Ni$_{3}$Cu$_{4}$ (001) (space group C2/m), 10.4 Å thick layer | DFT (PBEsol) | work function: 4.56 eV
V$_{4}$Cr$_{5}$ (110) (space group I4/mmm), 6.1 Å thick layer | DFT (PBEsol) | work function: 4.94 eV